First-principles data

formula; space group; system; functional; remark; result
KH3Cu2S2O10; C2/m; Au substituting for Cu, 1 in 4; PBEsol; doubtful: a missing or small moment may come from starting with too little spin, or none; net μ_spin per cell 2 Bohr magnetons
monoclinic SnNi8Sc3; Cm; neutral Sc(Ni) center (site 2 of 4), 36-atom simulation cell, with respect to the elemental phases; HSE06; doubtful: it includes the strain energy of another functional's geometry; ΔEf 0.85 eV